DFT results

Cu1 Ga6 Pd5 (space group #65), (010) face, 19.5 Å thick film
functional: hybrid DFT (HSE06)
work function: 4.73 eV

HfNb2VC4 (space group I4/mmm), (100) surface, 4.4 Å film
functional: DFT (r2SCAN)
work function: 3.21 eV

Nb1 Ru3 (space group #139), (100) face, 5.8 Å thick film
functional: hybrid DFT (HSE06)
work function: 4.52 eV

Fe5 Ni7 (space group #12), (100) face, 10.5 Å thick film
functional: hybrid DFT (HSE06)
work function: 4.32 eV